orthorhombic VLiO₃ (Pca2₁); r²SCAN+U; atomic volume: 11.7 Å^3/atom
orthorhombic GaMo₂B₂(0 0 1) (Pmmn); r²SCAN; electron work function: 3.99 eV